When InS [P63/mmc] is calculated with full matrix elements in PBEsol, on HSE06's bands, the hole mobility from full matrix elements is 77 cm²/(V s). We ran full matrix elements in PBEsol, on HSE06's bands on chalcopyrite CdGeP2 [I-42d] and found that its hole mobility from full matrix elements is 550 cm²/(V s). We ran full matrix elements in PBEsol, on HSE06's bands on chalcopyrite copper aluminum sulfide and found that its hole mobility from full matrix elements is 62 cm²/(V s). When rhombohedral ZnIn2SnO6 [R3] is calculated with full matrix elements in PBEsol, on HSE06's bands, the hole mobility from full matrix elements is 2.1 cm²/(V s).